Computed values

When MnZnGe (I4/mmm) is calculated with MACE-MPA-0 (machine-learned potential), the largest normal-mode wavenumber at the simulation cell's Brillouin-zone center is 214.5 1/cm.

When PbMg2HgTe4 (P2/m) is calculated with PBEsol, the largest normal-mode wavenumber at the simulation cell's Brillouin-zone center is 228.1 1/cm.

When SrCaN<sub>12</sub> (F222, no. 22) is calculated with HSE06, the largest normal-mode wavenumber at the simulation cell's Brillouin-zone center is 2225 1/cm and the E<sub>mix</sub> (ref. SrN<sub>6</sub> and CaN<sub>6</sub>, both Fddd) is 1.990 meV per atom.

We ran r²SCAN on La<sub>2</sub>YScO<sub>6</sub> (P1, no. 1) and found that its largest normal-mode wavenumber at the simulation cell's Brillouin-zone center is 591.3 1/cm and its E<sub>mix</sub> (ref. Y<sub>3</sub>ScO<sub>6</sub> and La<sub>3</sub>ScO<sub>6</sub>, both R-3) is 12.39 meV per atom.

We ran HSE06 on Sr<sub>3</sub>Zn<sub>3</sub>Bi<sub>2</sub>AsH<sub>3</sub> (R3, no. 146) and found that its largest normal-mode wavenumber at the simulation cell's Brillouin-zone center is 1246 1/cm and its E<sub>mix</sub> (ref. SrZnBiH and SrZnAsH, both P3m1) is 6.067 meV per atom.

When YCuO<sub>3</sub> (R-3c, no. 167) is calculated with MACE-MPA-0 (machine-learned potential), the largest normal-mode wavenumber at the simulation cell's Brillouin-zone center is 553.0 1/cm.

When MgCdHgTe3 (Imm2) is calculated with r²SCAN, the largest normal-mode wavenumber at the simulation cell's Brillouin-zone center is 258.5 1/cm.

We ran PBEsol on InAlSb<sub>2</sub> (P3m1, no. 156) and found that its largest normal-mode wavenumber at the simulation cell's Brillouin-zone center is 303.9 1/cm.

When FeCoSi2 (C2/m) is calculated with PET-OMat-S (machine-learned potential), the largest normal-mode wavenumber at the simulation cell's Brillouin-zone center is 365.1 1/cm.

We ran MACE-MPA-0 (machine-learned potential) on MgInIBrCl (Pmmm, no. 47) and found that its largest normal-mode wavenumber at the simulation cell's Brillouin-zone center is 311.2 1/cm.

When Ac<sub>4</sub>N<sub>2</sub>O<sub>2</sub>BrCl (C222, no. 21) is calculated with r²SCAN, the largest normal-mode wavenumber at the simulation cell's Brillouin-zone center is 574.8 1/cm.

When MgY<sub>2</sub> (P4/mmm, no. 123) is calculated with PET-OMat-S (machine-learned potential), the largest normal-mode wavenumber at the simulation cell's Brillouin-zone center is 215.3 1/cm.

We ran MACE-MPA-0 (machine-learned potential) on Cu<sub>5</sub>In (P2/m, no. 10) and found that its largest normal-mode wavenumber at the simulation cell's Brillouin-zone center is 218.0 1/cm.

We ran HSE06 on Cd<sub>4</sub>Zn<sub>2</sub>Se<sub>3</sub>STe<sub>2</sub> (C2, no. 5) and found that its largest normal-mode wavenumber at the simulation cell's Brillouin-zone center is 259.3 1/cm and its E<sub>mix</sub> (ref. Cd<sub>2</sub>ZnS<sub>2</sub>Te and Cd<sub>2</sub>ZnSe<sub>2</sub>Te, both I-4m2) is 1.578 meV per atom.

When Be<sub>4</sub>S<sub>3</sub>O (P-43m, no. 215) is calculated with PBEsol, the largest normal-mode wavenumber at the simulation cell's Brillouin-zone center is 702.5 1/cm and the E<sub>mix</sub> (ref. BeS and BeO, both F-43m) is 175.8 meV per atom.

We ran r2SCAN+rVV10 on FeC2N2SeS (Cm) (remark: not the ground state) and found that its largest normal-mode wavenumber at the simulation cell's Brillouin-zone center is 2155 1/cm, its maximum local spin moment is 3.375 μ_B and its E<sub>mix</sub> (ref. FeC<sub>2</sub>N<sub>2</sub>S<sub>2</sub> and FeC<sub>2</sub>N<sub>2</sub>Se<sub>2</sub>, both C2/m) is 2.039 meV per atom.